Calculated properties

| Crystal | Symmetry | Case | Theory | Remark | Result |
|---|---|---|---|---|---|
| monoclinic ordered AgInTe0.5S1.5 | C2 | in the Ag2Ga2TeS3 lattice | r2SCAN meta-GGA | - | avg. NN distance rNN 2.460 angstrom; mean bond length between the In site and its 4 nearest neighbours 2.493 angstrom |
| cubic TiFeNiAl intermetallic | F-43m | - | DFT-LDA | - | DOS within ~0.2 eV of EF 0.810 states/eV per atom; mean carrier speed at the Fermi energy 2.789 10⁵ m/s; largest local magnetic moment (spin contribution) 0.000 μ_B |
| orthorhombic calcium nickel oxide CaNiO2 | Cmcm | - | DFT (PBEsol) | - | lowest zone-center optical phonon frequency (negative if imaginary) 98.75 1/cm |
| CdSnSeTe | R-3m | on the lattice of PbSnSeTe | DFT (PBEsol) | without LO-TO splitting | highest Γ-point phonon frequency 125 1/cm |